With LDA on r²SCAN+rVV10 geometries, we obtain for an unsupported (001) nanosheet comprising 6 cationic layers of orthorhombic Pca21-HfO2 (polar direction c, per 26 Å² cell the positive surface gains 2 F⁻ and the negative has 2 O exchanged for 2 F, face signs follow the as-cut polarization) (remark: not checked against measurements) a parent-crystal ΔE vs. bulk monoclinic (P21/c) of 48.6 meV per cation.
With one-shot HSE06 on r²SCAN+rVV10 orbitals and geometries, we obtain for an unsupported (011) nanosheet comprising 8 cationic layers of orthorhombic Pca21-ZrO2 (38 Å² surface cell with NH occupying 1 of the O sites on each side, polar along [001], faces identified by polarization as cut) (remark: not checked against measurements) a parent-crystal ΔE vs. bulk monoclinic (P21/c) of 62.4 meV per cation.
With one-shot HSE06 on r²SCAN+rVV10 orbitals and geometries, we obtain for a free-standing (112) film of 8 cation layers cut from tetragonal (P42/nmc) Hf0.5Zr0.5O2 (indexed on a 3.6 × 3.6 × 5.2 Å cell, Hf and Zr in alternate planes, with 3 HCl taken up on each face per 37 Å² cell) (remark: not checked against measurements) a parent-crystal ΔE vs. bulk monoclinic (P21/c) of 125.9 meV per cation.